First-principles data

* Mg2SeS (Pmc21): LDA (remark: doubtful: it includes the strain energy of another functional's geometry) mixing energy relative to MgSe and MgS in the P63mc structure 3.972 meV/atom